crystal & system & theory & remark & result \\
\hline
a-Si$_3$N$_4$ with 4.3 NH$_2$/nm² and 4.3 NH/nm² & reaction Mo(CO)6 → Mo(CO)5* + CO at a full inhibitor layer of trichloro(propyl)silane (bound by Si(nPr)Cl3 + H* → SiC3H7Cl2* + HCl; 2.6 per nm²), less one molecule per cell,, 1.16 nm² cell & rev-vdW-DF2//r2SCAN+rVV10 & not checked against measurements; its edge-sharing tetrahedra may be unusually reactive; one patch of a glass that a learned potential made; the slab has a lower form & apparent barrier (transition state vs. separated reactants) 1.58 eV; activation barrier from the adsorbed state 2.02 eV; E$_{TS}$(inhibited) − E$_{TS}$(uninhibited), each at its best site 0.92 eV; ΔE, separated reactants → adsorbed products 1.00 eV; ΔE$_{rxn}$ (separated reactants → separated products) 1.12 eV \\
bare Ru(0001) surface & reaction Ru(dmbd)(CO)3 → Ru(dmbd)(CO)3* (between the inhibitors; Ru(dmbd)(CO)3 = tricarbonyl(2,3-dimethylbutadiene)ruthenium) at a full inhibitor layer of ethanol (bound by EtOH → C2H5O* + ½ H2; 5.7 per nm²), less one molecule per cell,, 1.57 nm² cell & r2SCAN+rVV10 & not checked against measurements; the inhibitors move aside, over an unknown barrier; the top may be a constrained point on the way into the layer & apparent barrier (transition state vs. separated reactants) 0.73 eV; activation barrier from the adsorbed state 1.17 eV \\
bare W(110) surface & reaction Hf(MeCp)2Me(OMe) → Hf(MeCp)2(OMe)* + Me* (Hf(MeCp)2Me(OMe) = methoxo(methyl)bis(methylcyclopentadienyl)hafnium) at a full inhibitor layer of pyridine (bound by pyridine → C5H4N* + ½ H2; 4.7 per nm²), 1.48 nm² cell & optB88-vdW//r2SCAN+rVV10 & not checked against measurements; from a constrained structure, not a true saddle & apparent barrier (transition state vs. separated reactants) 4.03 eV; activation barrier from the adsorbed state 4.91 eV; E$_{TS}$(inhibited) − E$_{TS}$(uninhibited), each at its best site 6.44 eV \\
bare Mo(110) surface & reaction MoO2Cl2 → MoOCl2* + O* at a full inhibitor layer of phenol (bound by phenol → C6H5O* + ½ H2; 2.6 per nm²), 1.54 nm² cell & optB88-vdW//r2SCAN+rVV10 & not checked against measurements; from a constrained structure, not a true saddle & apparent barrier (transition state vs. separated reactants) -0.56 eV; activation barrier from the adsorbed state 0.12 eV; E$_{TS}$(inhibited) − E$_{TS}$(uninhibited), each at its best site 4.07 eV \\
pristine TiN(100) & reaction MoCl5 → MoCl4* + Cl* at a full inhibitor layer of methanethiol (bound by MeSH → CH3S* + ½ H2; 6.2 per nm²), less one molecule per cell,, 1.78 nm² cell & rev-vdW-DF2//r2SCAN+rVV10 & not checked against measurements; the top may be a constrained point on the way into the layer & apparent barrier (transition state vs. separated reactants) -0.98 eV; E$_{TS}$(inhibited) − E$_{TS}$(uninhibited), each at its best site 3.85 eV \\
amorphous HfO2 with 6.7 OH per nm² & reaction Ru(tmm)(CO)3 → Ru(tmm)(CO)2* + CO (Ru(tmm)(CO)3 = tricarbonyl(trimethylenemethane)ruthenium) at a full inhibitor layer of trimethoxy(propyl)silane (bound by Si(nPr)(OMe)3 + H* → SiC5H13O2* + CH4O; 2.5 per nm²), less one molecule per cell,, 1.19 nm² cell & r2SCAN+rVV10 & not checked against measurements; one patch of a glass that a learned potential made & apparent barrier (transition state vs. separated reactants) 1.34 eV; activation barrier from the adsorbed state 2.04 eV; E$_{TS}$(inhibited) − E$_{TS}$(uninhibited), each at its best site 0.63 eV; ΔE, separated reactants → adsorbed products 1.11 eV; ΔE$_{rxn}$ (separated reactants → separated products) 1.24 eV \\
amorphous Al2O3 with 7.2 OH per nm² & reaction O-H* + SiH2Cl2 → O-SiH2Cl* + HCl, 1.11 nm² cell & rev-vdW-DF2//r2SCAN+rVV10 & r2SCAN+rVV10 missed its lab check on barriers; one patch of a glass that a learned potential made; other bonds change too; the saddle covers only part of the step; the slab has a lower form & apparent barrier (transition state vs. separated reactants) -0.73 eV \\
amorphous TiO$_2$ with 4.1 OH per square nanometre, following O-H* + MoOF$_4$ → O-MoOF$_3$* + HF & reaction MoOF3* + H2 → MoHOF2* + HF, 1.46 nm² cell & r2SCAN+rVV10 & not checked against measurements; one patch of a glass that a learned potential made & apparent barrier (transition state vs. separated reactants) 1.11 eV; ΔE, separated reactants → adsorbed products 0.72 eV; ΔE$_{rxn}$ (separated reactants → separated products) 1.45 eV; desorption energy of the gaseous by-product 0.72 eV \\
bare Cu(111) surface & reaction [C2H3O2]* + Ru(dmbd)(CO)3 → [C2H3O2]Ru(dmbd)(CO)2* + CO (Ru(dmbd)(CO)3 = tricarbonyl(2,3-dimethylbutadiene)ruthenium) at a full inhibitor layer of acetic acid (bound by AcOH → C2H3O2* + ½ H2; 6.7 per nm²), less one molecule per cell,, 1.48 nm² cell & rev-vdW-DF2//r2SCAN+rVV10 & not checked against measurements; an unconfirmed saddle & apparent barrier (transition state vs. separated reactants) 1.50 eV; activation barrier from the adsorbed state 1.99 eV \\
a-LaAlO$_3$ & reaction La-O + NH3 → La-NH2 + H-O of one molecule with one La-O bond, at one 2.28 Å bond picked for a low transition state, with the attacked La bonded to 6 O, and the leaving O to 3 La at angles of 103° and 114° to the bond & r2SCAN on r2SCAN+rVV10 geometries & barely checked against measurements; a learned potential made the glass; other bonds change too; probably about 0.2 eV too low, to judge by coupled cluster on molecules; the search is unsure in glasses with a metal; the attacked bond doesn't fully break & reaction barrier measured from the free molecule and the empty glass -0.06 eV; transition-state energy above the molecule's lowest state beside the bond 0.54 eV \\
amorphous SiO2 with 4.1 OH per nm² & reaction O-H* + Ru(tmm)(CO)3 → O-Ru(CO)3(tmm·H)* (Ru(tmm)(CO)3 = tricarbonyl(trimethylenemethane)ruthenium) at a full inhibitor layer of tris(dimethylamino)(methyl)silane (bound by SiMe(NMe2)3 + H* → SiC5H15N2* + C2H7N; 1.4 per nm²), 1.45 nm² cell & ωB97M-V//r2SCAN+rVV10 & not checked against measurements; from a constrained structure, not a true saddle; one patch of a glass that a learned potential made; the slab has a lower form & apparent barrier (transition state vs. separated reactants) 0.95 eV; activation barrier from the adsorbed state 1.64 eV; E$_{TS}$(inhibited) − E$_{TS}$(uninhibited), each at its best site 0.81 eV \\
Si$_{46}$N$_{32}$C$_{26}$H$_{28}$ model of a-SiCN:H at 21 at% H & reaction Si-H + HF → Si-F + H2 of one molecule with one Si-H bond, at one 1.48 Å bond picked for a low product, with the attacked Si bonded to 1 H and 3 N, and the leaving H to 1 Si & rev-vdW-DF2 on r2SCAN+rVV10 geometries & barely checked against measurements; the glass is a bond-switching model; this glass's gap and easiest reactions may be those of defects; probably about 0.2 eV too low, to judge by coupled cluster on molecules & reaction barrier measured from the free molecule and the empty glass 1.23 eV; transition-state energy above the molecule's lowest state beside the bond 1.63 eV \\
a-Ta$_2$O$_5$ & reaction Ta-O + H2O → Ta-OH + H-O of one molecule with one Ta-O bond, at one 1.92 Å bond picked for a low product, with the attacked Ta bonded to 6 O, and the leaving O to 2 Ta at an angle of 143° to the bond & r2SCAN on r2SCAN+rVV10 geometries & barely checked against measurements; a learned potential made the glass; probably about 0.2 eV too low, to judge by coupled cluster on molecules; the search is unsure in glasses with a metal; the attacked bond doesn't fully break & reaction barrier measured from the free molecule and the empty glass 0.54 eV \\
a-Si$_2$N$_2$O & reaction Si-N + H2 → Si-H + H-N of one molecule with one Si-N bond, at one 1.75 Å bond picked as typical, with the attacked Si bonded to 1 O and 3 N, and the leaving N to 3 Si at angles of 119° and 132° to the bond & PBE0-D3(BJ) on r2SCAN+rVV10 geometries & barely checked against measurements; a learned potential made the glass; other bonds change too; probably about 0.2 eV too low, to judge by coupled cluster on molecules; the highest of 2 saddles & reaction barrier measured from the free molecule and the empty glass 2.73 eV; transition-state energy above the molecule's lowest state beside the bond 2.37 eV \\
Cu$_2$O(100) with a bridging OH density of 5.6 nm⁻², as a model of the native oxide on Cu & reaction Hf(NMe2)4 → Hf(NMe2)3* + NMe2* (Hf(NMe2)4 = tetrakis(dimethylamido)hafnium) at a full inhibitor layer of bis(dimethylamino)dimethylsilane (bound by SiMe2(NMe2)2 + H* → SiC4H12N* + C2H7N; 1.4 per nm²), less one molecule per cell,, 1.43 nm² cell & rev-vdW-DF2//r2SCAN+rVV10 & not checked against measurements; from a constrained structure, not a true saddle & apparent barrier (transition state vs. separated reactants) -0.58 eV; activation barrier from the adsorbed state 0.63 eV \\
organosilicate glass (SiCOH) with one methyl group to three Si (modelled as Si30C10O55H30) & reaction Si-CH3 + HF → Si-F + CH4 of one molecule with one Si-CH3 bond, at one 1.83 Å bond picked as typical, with the attacked Si bonded to 3 O and 1 C, and the leaving C to 3 H and 1 Si at angles of 110°, 110° and 112° to the bond & rev-vdW-DF2 on r2SCAN+rVV10 geometries & barely checked against measurements; the glass is a bond-switching model; probably about 0.2 eV too low, to judge by coupled cluster on molecules & reaction barrier measured from the free molecule and the empty glass 1.41 eV; transition-state energy above the molecule's lowest state beside the bond 1.82 eV \\
bare β-Ga2O3(010) & ligand transfer O* + NbF5 → O-NbF4* + F*, which hands F to a top Ga atom (originally bonded to 3 O), 1.37 nm² cell & ωB97M-V//r2SCAN+rVV10 & not checked against measurements; a higher saddle may lie on the way; the saddle may be that of another motion; the surface is metastable, as it has a lower form & energy of the transition state relative to the isolated reactants -3.39 eV; barrier height for the reverse reaction 1.06 eV \\